Calculated properties

Crystal & Space group & Case & Functional & Remark & Result \\
\hline
ordered Ba$_{0.5}$Sr$_{0.5}$TiO$_3$ & I4mm & [001], [100] shear strain component = +1.5% & LDA & doubtful & ΔE vs. the undeformed cell 1.066 meV/atom; shearing stress 1.905 GPa \\
Bi$_4$Sb$_2$Te$_9$ & C2/m & (001)-plane biaxial strain: +4.5% & PBE+D3(BJ) & - & ΔE vs. the undeformed cell 24.55 meV/atom; direction-averaged in-plane stress σ$_{ip}$ (positive for tension) 2.538 GPa \\
Hf6CN5 & P-3m1 & +1% uniaxial strain along [1-100] & PET-OMat-S (machine-learned potential) & - & ΔE vs. the undeformed cell 1.258 meV/atom; uniaxial stress (tension positive) 3.389 GPa \\
ordered In$_{0.5}$Ga$_{0.5}$P & P3m1 & (0001)-plane biaxial strain: +1.6% & GFN1-xTB (tight binding) & - & ΔE vs. the undeformed cell 5.280 meV/atom; direction-averaged in-plane stress σ$_{ip}$ (positive for tension) 2.156 GPa \\
BSb & - & free-standing 2D crystal, under an in-plane biaxial strain of +1% & PBE & - & ΔE vs. the undeformed cell 4.526 meV/atom; mean normal membrane stress (tension positive) 1.167 N/m \\
CdSn$_3$O$_4$ & - & free-standing 2D crystal, uniaxial ΔL/L$_0$ = -2% along the in-plane direction orthogonal to a shortest lattice vector & LDA & - & ΔE vs. the undeformed cell 3.234 meV/atom; σ$_{2D}$ (uniaxial, tensile positive) -1.365 N/m \\
MgZnSn2O6 & R3 & +1.5% biaxial strain in the (0001) plane, other dimensions held & MACE-MPA-0 (machine-learned potential) & - & ΔE vs. the undeformed cell 6.275 meV/atom; direction-averaged in-plane stress σ$_{ip}$ (positive for tension) 5.488 GPa \\
SiGe & Cm & +0.75% shear strain between [001] and [010] & SevenNet-0 (machine-learned potential) & - & ΔE vs. the undeformed cell 0.110 meV/atom; shearing stress 0.213 GPa \\
ordered In$_{0.5}$Al$_{0.5}$P$_{0.5}$Sb$_{0.5}$ & R3m & (0001)-plane biaxial strain: +1.2% & PBEsol & - & ΔE vs. the undeformed cell 2.526 meV/atom; direction-averaged in-plane stress σ$_{ip}$ (positive for tension) 1.271 GPa \\
Cd$_2$AsCl & P3m1 & uniaxial strain ε = -2% along [0001] & MACE-MPA-0 (machine-learned potential) & doubtful: it relaxed to a cell whose proportions differ from the given one's by over 8% & ΔE vs. the undeformed cell 0.592 meV/atom; uniaxial stress (tension positive) -0.271 GPa \\
BaPb$_3$ & R-3m & (0001) in-plane biaxial strain of -2.25%, no out-of-plane cell relaxation & r2SCAN & doubtful & ΔE vs. the undeformed cell 9.228 meV/atom \\
Hf$_3$S$_2$Se$_2$Te$_2$ & - & free-standing 2D crystal, under an in-plane biaxial strain of -0.5% & PBEsol & - & ΔE vs. the undeformed cell 0.560 meV/atom; mean normal membrane stress (tension positive) -0.374 N/m \\
Li$_2$SnN$_2$ & P-3m1 & uniaxial strain ε = +1% along [0001] & TPSS & - & ΔE vs. the undeformed cell 0.490 meV/atom; uniaxial stress (tension positive) 1.570 GPa \\
ordered Ca$_{0.5}$Sr$_{0.5}$TiO$_3$ & Pmm2 & +2.25% strain along [100], no Poisson relaxation & rigid-ion Morse (force field) & doubtful & ΔE vs. the undeformed cell 4.635 meV/atom; uniaxial stress (tension positive) 5.401 GPa \\
GdPtHgCd & F-43m & uniaxial strain ε = +2.4% along [111] & SevenNet-l3i5 (machine-learned potential) & - & ΔE vs. the undeformed cell 1.025 meV/atom; uniaxial stress (tension positive) 0.545 GPa \\
Ge$_5$C$_3$ & Cm & (001)-plane biaxial strain: +1.5% & PBEsol & doubtful & ΔE vs. the undeformed cell 3.553 meV/atom \\
Y2Sc5N7 & R-3m & +3% biaxial strain in the (0001) plane & LDA & doubtful & ΔE vs. the undeformed cell 28.48 meV/atom \\
WMoSTe2Se & Pmn21 & +3.6% biaxial strain in the (010) plane & MACE-MPA-0+D3(BJ) (machine-learned potential) & - & ΔE vs. the undeformed cell 29.02 meV/atom; direction-averaged in-plane stress σ$_{ip}$ (positive for tension) 5.833 GPa \\
TiTaW$_2$ & P-3m1 & +2% strain along [11-20], no Poisson relaxation & PET-OMAD-S (machine-learned potential) & - & ΔE vs. the undeformed cell 5.128 meV/atom; uniaxial stress (tension positive) 5.040 GPa \\
Ga$_3$Al$_3$P$_5$As & P3m1 & (0001)-plane biaxial strain: +0.5% & PET-OMat-S+D3(BJ) (machine-learned potential) & - & ΔE vs. the undeformed cell 0.645 meV/atom; direction-averaged in-plane stress σ$_{ip}$ (positive for tension) 0.963 GPa \\
Mn6FeNi7 & P4/mmm & -4.5% biaxial strain in the (001) plane & SevenNet-0 (machine-learned potential) & - & ΔE vs. the undeformed cell 10.67 meV/atom; direction-averaged in-plane stress σ$_{ip}$ (positive for tension) -3.242 GPa \\
3C-SiC & - & (111)-plane biaxial strain: -1% & CHGNet 0.3.0 (machine-learned potential) & - & ΔE vs. the undeformed cell 1.966 meV/atom; direction-averaged in-plane stress σ$_{ip}$ (positive for tension) -3.114 GPa \\
CuGaO$_2$ & Cmc2$_1$ & (001)-plane biaxial strain: +0.5% & rev-vdW-DF2 & - & ΔE vs. the undeformed cell 0.311 meV/atom; direction-averaged in-plane stress σ$_{ip}$ (positive for tension) 1.007 GPa \\
ordered Sr$_{0.5}$Ca$_{0.5}$RuO$_3$ & Amm2 & uniaxial strain ε = +0.8% along [001] & MACE-MPA-0 (machine-learned potential) & - & ΔE vs. the undeformed cell 0.344 meV/atom; uniaxial stress (tension positive) 1.154 GPa \\